Q: What does MACE-MPA-0 (machine-learned potential) give for orthorhombic V3MoC4 in Imma?
A: The energy of formation is -0.29 eV/atom.

Task: estimate the rev-vdW-DF2 result for tetragonal Ti4MoIr3 in I4/mmm (cell parameters taken from Hf4MoIr3).
Answer: computed band gap 0.00 eV

Task: estimate the DFT-r2SCAN result for monoclinic Zr2HfPdSi4 in Pm.
Answer: lattice constant a 5.158 Å, lattice constant b 3.729 Å, lattice constant c 7.144 Å, density 7.005 g/cm³, mean distance to the nearest neighbour 2.537 Å and β of the conventional cell 90.47 °

Task: estimate the PBEsol+DMFT result for Ta2Ir5Mn in Amm2.
Answer: largest lasting moment of a d shell in the paramagnet 2.416 μB and largest instantaneous moment of a d shell 2.903 μB